First-principles data

r2SCAN+rVV10 run on RhSCl [R3m, no. 160] finished: ρ = 4.90 g/cm³, formation energy with respect to competing phases = -12 meV/atom, E_coh per atom = 4.19 eV per atom